{"formula": "GaAl6N7", "sg": "Imm2, no. 44", "case": "C dopant on a N site (C_N) (site 1 of 4), 7.14% C", "xc": "revTPSS", "calculated largest energy gap near the Fermi level [eV]": 1.719, "calculated highest occupied to lowest unoccupied eigenvalue gap [eV]": 0.285}
{"formula": "LaYZn2In2", "sg": "P-3m1, no. 164", "xc": "r2SCAN", "cell volume per atom [Å³/atom]": 24.3}
{"formula": "CoPtSe4", "sg": "P2/m, no. 10", "xc": "r2SCAN+rVV10", "E_f [eV per atom]": -0.39}
{"formula": "Pb5Sn2S5Se2", "sg": "Cm, no. 8", "case": "neutral Se antisite on the S site (Se_S) (site 2 of 5), 42-atom cell", "xc": "MS2", "calculated highest occupied to lowest unoccupied eigenvalue gap [eV]": 0.120}
{"formula": "(001)-oriented plutonium monoantimonide surface", "sg": "Fm-3m, no. 225", "case": "12.3 Å film", "xc": "PBEsol+SOC", "magnetic moment [μB/atom]": 2.34}
{"formula": "ε-tantalum nitride", "sg": "P-62m, no. 189", "case": "Cl dopant on a N site (Cl_N), 1 in 18", "xc": "M06-SX", "near-Fermi-level density of states (DOS, window half-width ≈ 0.4 eV) [states/eV per atom]": 0.135}
{"formula": "PtSn2", "sg": "P21/c", "xc": "MS-PBEl", "near-Fermi-level density of states (DOS, window half-width ≈ 0.4 eV) [states/eV per atom]": 0.411}
{"formula": "(110)-oriented InGaSb2 surface", "sg": "Pmn2_1, no. 31", "case": "8.7 Å film", "xc": "r2SCAN", "electron affinity χ [eV]": 4.11}